According to hybrid DFT (HSE06), P substituting for O in CaLa2O4 (Fd-3m) (1 in 16) has a calculated largest gap near E_F of 1.901 eV, a calculated E_gap (HOMO-LUMO) of 1.472 eV, a net spin magnetic moment per cell of 1 μB and a maximum spin magnetic moment on a single atom of 0.611 μB.
According to PET-MAD-S 1.6 (machine-learned potential), a sulfur atom occupying a selenium lattice site (S(Se)) (3-fold site) in indium selenide (In₃Se₄) (R-3m) (1 in 16) (remark: doubtful: it includes the strain energy of another functional's geometry) has a substitution energy E_sub of -0.11 eV.